Simulation summary

We ran PBE0-D3(BJ) on r²SCAN+rVV10 geometries on the reaction Si-O + HCl → Si-Cl + H-O of one molecule with one Si-O bond in porous low-k organosilicate glass (SiCOH) with two methyl groups per three Si atoms (simulated as Si27C18O45H54) (one bond chosen for a low TS, 1.64 Å long, coordination 3 O + 1 C at the attacked Si and 2 Si at the leaving O, angle at that O 133°) (remark: the glass is a bond-switching model) and found that its theoretical gap of the cell at Γ (before the molecule comes) is 7.70 eV, its theoretical gap of the cell at Γ (with the molecule beside it, before it reacts) is 7.74 eV and its theoretical gap of the cell at Γ (in the product) is 7.73 eV.

We ran PBE0-D3(BJ) on r²SCAN+rVV10 geometries on the reaction Si-N + CH3OH → Si-OCH3 + H-N of one molecule with one Si-N bond in hydrogenated amorphous silicon nitride (SiN:H) with 20% H (modelled as Si44N62H26) (at one 1.79 Å bond picked for a low transition state and for a low product, with the attacked Si bonded to 1 H and 3 N, and the leaving N to 1 H and 2 Si at angles of 109° and 136° to the bond) (remark: the glass is a bond-switching model) and found that its theoretical gap of the cell at Γ (before the molecule comes) is 6.19 eV and its theoretical gap of the cell at Γ (with the molecule beside it, before it reacts) is 6.09 eV.

We ran r²SCAN+rVV10 on the reaction Si-O + HBr → Si-Br + H-O of one molecule with one Si-O bond in amorphous organosilica (SiCOH) with a quarter of its siloxane linkages replaced by Si-CH2-Si (represented by Si32C16O48H32) (scission of one 1.62 Å bond chosen for its low-energy product, with 4 O around the attacked silicon and 2 Si subtending 131° at the leaving oxygen) (remark: the glass is a bond-switching model; the highest of 2 saddles) and found that its theoretical gap of the cell at Γ (at the transition state) is 4.25 eV.

We ran PBE0-D3(BJ) on r²SCAN+rVV10 geometries on the reaction Al-O + H2O → Al-OH + H-O of one molecule with one Al-O bond in amorphous Al2SiO5 (at one 1.7 Å bond picked for a low transition state and for a low product, with the attacked Al bonded to 4 O, and the leaving O to 2 Al at an angle of 126° to the bond) (remark: a learned potential made the glass) and found that its theoretical gap of the cell at Γ (before the molecule comes) is 6.47 eV and its theoretical gap of the cell at Γ (with the molecule beside it, before it reacts) is 6.62 eV.

When the reaction Al-N + NH3 → Al-NH2 + H-N of one molecule with one Al-N bond in AlN glass (at one 2.06 Å bond picked as typical, with the attacked Al bonded to 4 N, and the leaving N to 5 Al at angles of 90°, 96°, 110° and 154° to the bond) is calculated with PBE0-D3(BJ) on r²SCAN+rVV10 geometries (remark: a learned potential made the glass), the theoretical gap of the cell at Γ (before the molecule comes) is 4.14 eV.

When the reaction Si-O + HF → Si-F + H-O of one molecule with one Si-O bond in Si30C10O55H30 supercell representing OSG (SiCOH) with 1 terminal methyl per 3 Si (attack on Si bonded to 4 O, cleaving one typical 1.61 Å bond to O that bridges 2 Si at 132°) is calculated with r²SCAN+rVV10 (remark: the glass is a bond-switching model; the highest of 2 saddles), the theoretical gap of the cell at Γ (at the transition state) is 5.97 eV.

We ran r²SCAN+rVV10 on the reaction Si-H + H2 → Si-H + H2 of one molecule with one Si-H bond in non-crystalline SiC hydrogenated to 42 at.% H (cell formula Si40C44H60) (local environment of one 1.5 Å bond selected for low product-state energy: target Si linked to 1 H and 3 C, outgoing H to 1 Si) (remark: the glass is a bond-switching model) and found that its theoretical gap of the cell at Γ (before the molecule comes) is 2.92 eV, its theoretical gap of the cell at Γ (with the molecule beside it, before it reacts) is 2.93 eV, its theoretical gap of the cell at Γ (at the transition state) is 2.93 eV and its theoretical gap of the cell at Γ (in the product) is 2.92 eV.

When the reaction Si-N + H2S → Si-SH + H-N of one molecule with one Si-N bond in hydrogenated amorphous silicon carbonitride (a-SiCN:H, 39 at.% H, Si36N22C28H54 cell) (for one 1.71 Å bond chosen for a low-energy transition state, attacked Si bonded to 4 N, leaving N bonded to 1 H and 2 Si at 112° and 127° to that bond) is calculated with PBE0-D3(BJ) on r²SCAN+rVV10 geometries (remark: the glass is a bond-switching model; the attacked bond doesn't fully break; the product is barely a minimum), the theoretical gap of the cell at Γ (in the product) is 5.43 eV.

We ran PBE0-D3(BJ) on r²SCAN+rVV10 geometries on the reaction Si-O + HBr → Si-Br + H-O of one molecule with one Si-O bond in amorphous SiO2 (at one 1.6 Å bond picked as typical, with the attacked Si bonded to 4 O, and the leaving O to 2 Si at an angle of 165° to the bond) (remark: a learned potential made the glass) and found that its theoretical gap of the cell at Γ (before the molecule comes) is 8.24 eV and its theoretical gap of the cell at Γ (with the molecule beside it, before it reacts) is 7.09 eV.

When the reaction Si-C + H2O → Si-OH + H-C of one molecule with one Si-C bond in H-containing amorphous SiBCN (8 at.% H, simulated as Si28B24N54C8H10) (a single 1.93 Å bond, picked for its low TS energy, between the attacked Si (bound to 3 N, 1 C) and the leaving C (bound to 2 B, 2 Si, angles to the bond 95°, 112°, 129°)) is calculated with PBE0-D3(BJ) on r²SCAN+rVV10 geometries (remark: the glass is a bond-switching model; this glass's gap and easiest reactions may be those of defects), the theoretical gap of the cell at Γ (before the molecule comes) is 4.30 eV, the theoretical gap of the cell at Γ (with the molecule beside it, before it reacts) is 4.26 eV and the theoretical gap of the cell at Γ (in the product) is 4.30 eV.

When the reaction Si-O + HF → Si-F + H-O of one molecule with one Si-O bond in H-containing amorphous SiOCN (11 at.% H, simulated as Si40O40N18C10H14) (scission of a representative 1.62 Å bond, with 3 O and 1 N around the attacked silicon and 2 Si subtending 120° at the leaving oxygen) is calculated with PBE0-D3(BJ) on r²SCAN+rVV10 geometries (remark: the glass is a bond-switching model; the attacked bond doesn't fully break; a higher saddle may lie on the way), the theoretical gap of the cell at Γ (at the transition state) is 6.66 eV.

We ran PBE0-D3(BJ) on r²SCAN+rVV10 geometries on the reaction Si-O + H2O → Si-OH + H-O of one molecule with one Si-O bond in amorphous ZrSiO4 (at one 1.64 Å bond picked for a low transition state, with the attacked Si bonded to 4 O, and the leaving O to 1 Si and 2 Zr at angles of 100° and 137° to the bond) (remark: a learned potential made the glass; the attacked bond doesn't fully break) and found that its theoretical gap of the cell at Γ (in the product) is 6.23 eV.